orthorhombic Ge4 S1 Se3 (Cmc21), 2D sheet, 1 layer / rev-vdW-DF2 / electron affinity 3.54 eV
Sc2Ag3Ga2 (Cmmm), (110) surface, 12.0 Å film / HSE06 / theoretical band gap 0.00 eV
monoclinic C5 Ti1 Zr4 (C2/m), Sc substituting for Zr (site 1 of 2), 1 in 12 / HSE06 / density of states within about 0.4 eV of the Fermi level 0.135 states/eV per atom
Mg2Rh3In (P4/mmm) / PBEsol / density of states within about 0.4 eV of the Fermi level 0.503 states/eV per atom